substitutional Cl on the Al site of the Σ9(221)[1-10] symmetric tilt grain boundary in CsCl-type NiAl (1.35 solutes per nm² of boundary) was studied in r²SCAN (remark: a lower structure may exist), where its nearest-neighbor Cl-Ni distance (shortest) equals 2.18 Å, its nearest-neighbor Cl-Al distance (shortest) equals 2.59 Å, its Q_Bader of solute Cl equals -0.75 e and its expansion normal to the boundary relative to the clean boundary equals 0.06 Å.